First-principles data

Compound & Space group & System & Theory & Result & experimental value \\
\hline
WMo$_2$Si$_6$ & Fmmm & spin polarization neglected & r²SCAN & mean atomic volume 13.4 Å³/atom & - \\
FeBrF$_2$ & P4/nmm & transition: Néel & PBE force theorem, Monte Carlo & force-theorem Neel temperature 421 K & - \\
CdTe & Fm$\bar{3}$m & - & GGA-PBE & calculated smallest direct band-gap energy E$_g$,dir 0.81 eV & CdTe (zincblende, F-43m): band gap 1.49 eV (298 K, direct) \\
K2HfSe3 & Cmc21 & - & GGA-PBE & mass per unit volume 4.09 g/cc; decomposition energy (negative if stable) -125 meV/atom; cohesive energy (E$_{coh}$) 4.02 eV atom⁻¹ & - \\
SnAs$_2$O$_7$ & C2 & - & r²SCAN & r2SCAN high-frequency relative permittivity 3.18 & - \\
Mn2Be2Al & I4/mmm & - & r²SCAN & net magnetization 0.00 μ_B/atom & - \\
RbBr2F & P4/mmm & - & GW (G0W0@r2SCAN) & calculated band-gap energy 4.33 eV & - \\
K2CrCl4 & P-1 & - & r2SCAN+rVV10 & calculated band-gap energy 2.08 eV & - \\
Zr$_3$N$_2$Se$_2$Br$_2$ & P$\bar{3}$m1 & - & r2SCAN+rVV10 & formation enthalpy -1.81 eV atom⁻¹ & - \\
Fe$_3$O$_5$(OH) & Cmc2$_1$ & - & r2SCAN+U & mean atomic volume 11.2 Å³/atom & - \\
V3AuC & Pm-3m & - & r²SCAN & bulk modulus K 192 GPa & - \\
K$_2$OsO$_4$ & P$\bar{6}$2m & - & r²SCAN & formation enthalpy -1.54 eV atom⁻¹ & - \\